adsorbed HCHO on Mo(110) / rev-vdW-DF2 / shortest interfacial C–Mo bond, adsorbate C to surface Mo: 2.28 Å / shortest interfacial H–Mo bond, adsorbate H to surface Mo: 2.08 Å / shortest interfacial O–Mo bond, adsorbate O to surface Mo: 2.08 Å / d_max(C-H) within the adsorbate: 1.15 Å / r(C–O) within the adsorbate: 1.44 Å